DFT results

TaMoS4 in C2/m, sheet, 1 layer by PBE+D3(BJ) → near-Fermi-level density of states (DOS, window half-width ≈ 0.2 eV) 0.470 states/eV per atom
Ba₂MnFeO₆ in P4/mmm, #123 by GGA-PBE (remark: doubtful: it includes the strain energy of another functional's geometry) → ΔHf -2.00 eV/atom
full-Heusler Co₂FeSi, (1 1 0) surface, 7.9 Å film by GGA-PBE → near-Fermi-level density of states (DOS, window half-width ≈ 0.2 eV) 0.585 states/eV per atom, spin polarization near EF -22.12 %, largest local magnetic moment (spin contribution) 2.925 μ_B
Li₂NbBiO₆ in R3, #146, substitutional Zr on the Bi site (Zr_{Bi}), 1 in 4 by LDA (remark: doubtful) → energy of substitution -6.46 eV
GaAlP₂ in R3m, #160, (112̄0) surface, 7.8 Å film by GGA-PBE → conduction band minimum below the vacuum level 4.22 eV
germanium nitride, thin (0001)-oriented layer, about 8 Å thick, with As for the outermost N by r²SCAN → theoretical minimum direct band gap 1.243 eV
InTe in Fm-3m by PET-MAD-S 1.6 (machine-learned potential) → compression modulus 40 GPa; vs experiment: bulk modulus = 69.7 GPa (6-coordinate)
manganese chromite in I4₁md, #109, neutral Cr-site vacancy (V_{Cr}), 28-atom cell, from the pure elements by GGA-PBEsol → formation energy E_f 3.16 eV
A15 niobium-germanium, neutral Nb-site vacancy (V_{Nb}), 32-atom cell by vdW-DF-cx (remark: doubtful) → near-Fermi-level density of states (DOS, window half-width ≈ 0.4 eV) 0.951 states/eV per atom
thorium hexaboride in Pm3̄m, #221, substitutional Hf on the Th site (Hf_{Th}), 1 in 4 by r²SCAN → near-Fermi-level density of states (DOS, window half-width ≈ 0.4 eV) 0.230 states/eV per atom
indium monosulfide in P6̄m2, #187, free-standing 2D crystal, 1 layer by HSEsol → conduction band minimum below the vacuum level 4.25 eV
In₆PAs₅ in P3m1, #156, neutral In-site vacancy (V_{In}) (site 1 of 6), 36-atom cell, from the pure elements by r²SCAN (remark: doubtful) → formation energy E_f 3.86 eV